Simulation summary

hexagonal YPd$_{2}$Al$_{3}$ (P6/mmm) by DFT-r2SCAN -> formation enthalpy -0.90 eV atom⁻¹